Computed values

| crystal | symmetry | theory | mean atomic volume [Å³ per atom] |
|---|---|---|---|
| AuPd3Sb6Te2 | R-3 | r2SCAN meta-GGA | 24.0 |